DFT results

At the MACE-MPA-0+D3(BJ) (machine-learned potential) level, a sheet of In2SeS (Pmn21) (3 layers) shows a cleavage energy Ecl of 0.31 J/m².